formula	system	theory	remark	nuclear quadrupole interaction constant C_Q(¹¹⁵In) [MHz]	η (EFG)
underdense amorphous InGaZnO4 of density 5.24 g/cm³	In atom (bonded to 5 O and 1 H; to 6 O without the defect; 2.19 Å from the defect) at an O vacancy holding two H (charge +2; as one H on metal and a hydroxyl; the missing O was bonded to 2 In and 2 Zn; nearest metals In at 2.0 Å, In at 2.2 Å, Zn at 2.2 Å, Zn at 2.3 Å and Ga at 3.4 Å)	r2SCAN	such values missed their lab check, which had only other elements; a learned potential made the glass; the sign means little, as η is near 1	258	0.91